PBEsol on rescaled r²SCAN geometries run on hexagonal AlTa2C [P6_3/mmc, #194], H at an interstitial site, a further low-energy configuration, hydrogen surrounded by 3 tantalum, 3 aluminum and 1 carbon atoms, 2.09 Å off the nearest undisplaced tantalum position (remark: not checked against measurements) finished: relative energy E_rel with respect to the site most favoured by r2SCAN (H with 3 Al and 2 Ta neighbours, no zero-point correction) = -0.05 eV
ωB97X-D3(BJ) run on gaseous Ag(MeCp)⁻, doublet, anion of: (methylcyclopentadienyl)silver finished: shortest distance from the central silver atom to a ligand carbon atom = 2.423 Å, center-to-ligand d_max(Ag–C) = 3.299 Å
DFT-r2SCAN run on amorphous oxide of In and Ga in the atomic ratio 1:1, In atom (bonded to 5 O at 2.04 to 2.16 Å) (the lower in coupling of 2 such), no defects, quench #4 (remark: such values missed their lab check, which had only other elements; a learned potential made the glass; the sign means little, as η is near 1) finished: ¹¹⁵In C_Q = -178 MHz, asymmetry ηQ of the quadrupole coupling tensor = 0.97
DFT-HSE06 run on zinc-blende indium monophosphide [F-43m, #216], P monovacancy, total spin moment of 1 μB in the +2 charge state and 0 μB in the +1 charge state (remark: one charge is never the lowest (negative U)) finished: trap level Et − Ev (2+/+) = 0.10 eV, trap depth Ec − Et (2+/+) = 1.25 eV
DFT (LDA) run on AbA BcB AbA BaB AbA polytype of 5-layer MoS2, sites labeled bottom to top, uppercase for anions and lowercase for cations (remark: not checked against measurements) finished: change in average atomic-site electrostatic potential from layer 1 to layer 2 (numbered from the bottom up) = -65.9 mV, change in average atomic-site electrostatic potential from layer 2 to layer 3 (numbered from the bottom up) = 78.1 mV, change in average atomic-site electrostatic potential from layer 3 to layer 4 (numbered from the bottom up) = -0.6 mV, change in average atomic-site electrostatic potential from layer 4 to layer 5 (numbered from the bottom up) = -12.9 mV
LAK on r²SCAN geometries run on amorphous 1:2:1 indium-gallium-zinc oxide, In atom (neighbours O at 2.04, 2.13, 2.25 and 2.40 Å; H at 1.78 Å; nearest metal Ga at 3.05 Å; 1.78 Å from the defect) at interstitial H (charge -1; as H on metal; nearest metals In at 1.8 Å, In at 2.6 Å, In at 3.2 Å, In at 3.4 Å and Ga at 3.4 Å) (remark: such values missed their lab check, which had only other elements; a learned potential made the glass; usually not the lowest form at this charge) finished: ¹¹⁵In C_Q = -318 MHz, asymmetry ηQ of the quadrupole coupling tensor = 0.48
r²SCAN+rVV10 run on tetragonal (P42/nmc) Hf0.5Zr0.5O2 with Gd on 6.25% of the cation sites and compensating vacancies on 1.56% of the O sites, clamped to the polar phase's (111) plane at +2% biaxial strain, in its own lowest orientation, one quasi-random Hf15Zr15Gd2O63 cell (remark: the tetragonal cell is distorted, and is tetragonal only on average) finished: average effective coordination number of O = 3.3, d_mean(O), bond length = 2.145 Å
rev-vdW-DF2 run on MoO2Br* dissociation to MoO2* and Br* on the Mo/N termination of β-Mo2N(001) (remark: this method puts whole depositions too far uphill) finished: reaction energy at infinite separation of the adsorbed species = -0.59 eV
DFT-PBEsol run on cubic Sn7Ru3 [Im-3m, #229], cell and coordinates from the r²SCAN meta-GGA finished: specific Sharvin conductance, (001) plane = 0.296 ×10¹⁵ S/m², specific Sharvin conductance, (110) plane = 0.291 ×10¹⁵ S/m², specific Sharvin conductance, (111) plane = 0.292 ×10¹⁵ S/m²
r²SCAN+rVV10 run on a-TiO2 with a surface OH coverage of 4.1 per nm², reaction Ru(chd)(CO)3 → Ru(chd)(CO)2* + CO (Ru(chd)(CO)3 = tricarbonyl(1,3-cyclohexadiene)ruthenium), slab cell with a surface area of 1.46 nm² (remark: this method missed its lab check on barriers; a lower path may exist; one patch of a glass that a learned potential made) finished: activation barrier relative to the adsorbed state = 1.67 eV, energy of the transition state with respect to the separated reactants = 0.74 eV
dielectric-dependent range-separated hybrid r²SCAN run on Y_W–V_S complex in free-standing monolayer 2H-WS2 (remark: such values missed their lab check) finished: trap level Et − Ev (−/2−) = 2.40 eV, trap depth Ec − Et (−/2−) = 0.52 eV, (-1/-2) transition level referenced to vacuum = -4.03 eV
harmonic transition-state theory on RPBE//rev-vdW-DF2 run on SiBrCH3* → CH3* + SiBr* on Si-terminated TaSi2(10-12) (remark: a lower path, on which other bonds change too, may exist) finished: log10(kf/s⁻¹) at 200 °C = -1.8, log10(kf/s⁻¹) at 300 °C = 0.7, log10(kf/s⁻¹) at 400 °C = 2.5, log10 of the reverse rate constant in s⁻¹ at 300 °C, per site at unit coverages = -0.4
r²SCAN+rVV10 run on bare W(110), reaction phenol → OPh* + H* (by O-H scission), 1.13 nm² cell finished: partial charge of the reacting W atom at the transition state from Bader analysis = 0.25 e, partial charge of the reacting O atom at the transition state from Bader analysis = -1.13 e, partial charge of the reacting H atom at the transition state from Bader analysis = 0.20 e
PBE0-D3(BJ)/SMD//B3LYP-D4 run on the aqueous cleavage of the In-O bond of [In(OH)3-OSi(OH)3]⁻ (a cluster model of a silicate of In) by OH⁻, 3 further explicit waters, etchant at 1 mol/L, hydrolysis (remark: this method missed its lab check; the change with temperature is unreliable; continuum solvation is poor at so high a charge; the metal has fewer neighbors than in many solids, so may react far more easily than its film; the metal may hold too few waters; ωB97M-V's barriers on metals are below measured ones; forms with a further bridge, which can be much lower, were left out) finished: log10 of the reaction rate per bond in 1/s from the Eyring equation at 80 °C with 1 M etchant = 7.2
DFT-r2SCAN run on orthorhombic nickel monosilicide [Pnma, #62], isolated 0.84 nm thick (001) slab, 12-atomic-layer slab, Si-terminated on both sides, unrelaxed spacing of 0.59 Å to the subsurface Ni layer, ordered N adlayer (5.9 atoms/nm²) on the top surface, T = 300 K, transport along [010], projected onto atomic spheres finished: ballistic conductance projected onto the N adsorbate, normalized to the total = 8.6 %, proportion of the total ballistic conductance G_bal in atomic plane 1 from the top (a plane of silicon) = 4.9 %, proportion of the total ballistic conductance G_bal in atomic plane 2 from the top (a plane of nickel) = 18.9 %, proportion of the total ballistic conductance G_bal in atomic plane 3 from the top (a plane of nickel) = 14.4 %, proportion of the total ballistic conductance G_bal in atomic plane 4 from the top (a plane of silicon) = 2.7 %, proportion of the total ballistic conductance G_bal in atomic plane 5 from the top (a plane of silicon) = 2.3 %
scalar-relativistic CCSD(T) run on isolated neutral Al–Hg diatomic system, CM-frame energies, classical scattering off the repulsive wall of the lowest electronic state found (remark: not checked against measurements) finished: MTCS at 100 eV = 4.11 Å², MTCS at 300 eV = 2.53 Å²
PBE0-D3(BJ)//ωB97X-D3(BJ) run on dissociative (e,2e) reaction of gas-phase MoOBr2 leading to neutral MoBr2 and the O⁺ ion (remark: not checked against measurements) finished: thermochemical reaction threshold ΔE(0 K) = 20.25 eV
r²SCAN+rVV10 run on one Ar atom on free-standing graphene with a six-atom hole (one ring), noncovalently adsorbed finished: out-of-plane distance from the sheet's midplane = 2.27 Å, lateral offset from the center of the defect = 0.03 Å, Ar Bader charge = -0.01 e, distance from the guest Ar to the nearest C atom in the sheet = 3.68 Å, maximum displacement of the membrane atoms = 0.01 Å, total magnetic moment μ_tot (spin contribution) = 0.00 μ_B
CCSD(T)//ωB97X-D3(BJ) run on gaseous PCl2(NEtMe), name: dichloro(ethylmethylamino)phosphine (remark: not checked against measurements; the ion is at best metastable) finished: adiabatic ionization energy = 8.55 eV
HSE06 on r²SCAN+rVV10 geometries run on Hf0.5Zr0.5O2 in the polar orthorhombic Pca2_1 structure with Gd replacing 6.25% and Ce replacing 3.12% of the cations, charge-balanced by vacancies on 1.56% of the O sites, no applied stress, Zr15Hf14Gd2CeO63 quasirandom supercell (one configuration), homogeneous reversal via polar-spacer layer interchange (remark: not checked against measurements) finished: transition-state energy for polarization switching, relative to the initial polar state = 42.0 meV per formula unit
RPBE//rev-vdW-DF2 run on breakup of surface-bound NHN into surface-bound NH and N fragments on (100)-oriented, N/Ti-terminated TiN (remark: not checked against measurements) finished: reaction energy at infinite separation of the adsorbed species = 0.48 eV
PBE0-D3(BJ) run on gas-phase reaction Mg(NH2)2 → Mg(NH2) + NH2 (remark: not checked against measurements) finished: BDE at 298 K = 331.8 kJ/mol, ΔS of reaction at T = 298 K and p = 1 bar = 147 J/(mol K)
RPBE//rev-vdW-DF2 run on *ScI3 + *H → *ScI2 + *HI on the mixed Al/Sc-terminated Al3Sc(111) surface (remark: this method puts whole depositions too far uphill) finished: reaction energy at infinite separation of the adsorbed species = 2.27 eV
ωB97M-V/SMD//B3LYP-D4 run on SiO2 model cluster SiF3-OSi(OSiH3)3 at the third transition state of its silicon–oxygen bond cleavage by H3PO4 in aqueous medium, 3 further explicit waters, etchant at 1 mol/L, associative path; at this point: Si-O breaks finished: Wiberg bond order between the central Si and the leaving O = 0.21, charge of the central Si in Knizia's intrinsic atomic orbital scheme = 2.09 e, IAO charge on the leaving O = -0.87 e
DFT-r2SCAN run on cubic iridium [Fm-3m, #225], (310)-oriented surface, 15.8 Å slab, with a stepped cut in a cell of 7.19 × 7.19 Å at 115°, for the Ir atom 1.09 Å below the outermost atom finished: net Bader charge = -0.01 e, nearest-neighbour Ir-Ir distance = 2.632 Å
DFT-PBEsol run on body-centered cubic molybdenum, diffusion of the Pt_{Mo}-V_{Mo} complex, path: the lowest for long-range travel finished: diffusion energy barrier = 1.34 eV
PBE0-D3(BJ)/SMD//B3LYP-D4 run on aqueous cleavage of the Sn-O bond of Sn(CH3)(OH)2-OSn(OH)2CH3 (a cluster model of a tin-oxo resist) by two HF, via initial addition of the incoming ligand to the metal, 1 M etchant as a preformed complex, 3 added explicit waters (remark: this method missed its lab check; no saddle was found, so a constrained structure stands in for it; includes the metal's uptake of water; the metal may hold too few waters; forms with a further bridge, which can be much lower, were left out) finished: G(TS3, Sn-F forming) − G(separated reactants) at 25 °C = -16.7 kJ/mol
a collision-limit estimate on PBE0-D3(BJ) run on gas-phase reaction Ca(dmap)2 → Ca(dmap) + dmap, dmap: 1-dimethylamino-2-propoxo (remark: not checked against measurements) finished: log10 of the upper-bound first-order rate constant (s⁻¹) in the high-pressure limit at 200 °C = -27.3, log10 of the upper-bound first-order rate constant (s⁻¹) in the high-pressure limit at 300 °C = -18.9, log10 of the upper-bound first-order rate constant (s⁻¹) in the high-pressure limit at 400 °C = -13.0
HISS run on V_O near the a-Al2O3/a-InGa3Zn2O8 interface, a-Al2O3 side of interface 1, d = 5.2 Å (remark: one site in one model; shallow levels aren't counted; a lower structure may be missing) finished: stable charge state across the a-InGa3Zn2O8 band gap = 2 e
HSE06 on r²SCAN geometries run on amorphous 5:1:6 indium-gallium-zinc oxide, metal with a share of the trapped electrons at interstitial H (charge -1; with two electrons trapped on metals) (remark: such values missed their lab check, which had only other elements; a learned potential made the glass; most sites may ionize in a larger cell; some sites aren't minima in HSE06; most sites include a lasting rearrangement of the glass; most sites are probably less stable than at charge +1) finished: ¹¹⁵In C_Q magnitude (mean of 17 In sites) = 325 MHz, min abs(C_Q) for ¹¹⁵In over 17 sites where that atom is In = 175 MHz, maximum magnitude of the ¹¹⁵In quadrupolar coupling constant C_Q over 17 In sites = 424 MHz, site-to-site variation in the absolute ¹¹⁵In quadrupole coupling constant C_Q (1σ, 17 indium sites) = 62 MHz, mean magnitude of the ¹¹⁵In quadrupolar coupling constant C_Q over the 9 sites coordinated by 3 O = 342 MHz, mean magnitude of the ¹¹⁵In quadrupolar coupling constant C_Q over the 8 sites coordinated by 4 O = 306 MHz
HSE06 (partly with r²SCAN force constants) + T-matrix and Boltzmann transport run on cubic boron monoarsenide [F-43m, #216], Zn dopant on a B site, q = -1, defect density 1×10²⁰ cm⁻³, without phonon-carrier scattering (remark: the same calculation in r2SCAN missed its lab check on dopants that give free carriers) finished: lattice contribution to the thermal conductivity at 200 K = 218 W/mK, lattice contribution to the thermal conductivity at 400 K = 136 W/mK, lattice contribution to the thermal conductivity at 600 K = 108 W/mK
ωB97M-V//ωB97X-D3(BJ) run on gas-phase dissociation InH2(SiMe3)⁻ → InH(SiMe3) + H⁻ (remark: not checked against measurements) finished: dissociation energy D_0 = 2.91 eV